| compound | functional | remark | valence band discontinuity ΔE_v (positive if higher in RbNdO₂) [eV] | conduction band discontinuity ΔE_c (positive if higher in RbNdO₂) [eV] |
|---|---|---|---|---|
| R3̄m RbNdO₂(101̄4)/Pm3̄m LaAlO₃(110) heterojunction, lattice match 2 | r2SCAN+rVV10 with HSE06 band edges | 4f levels left out | 0.584 | 0.505 |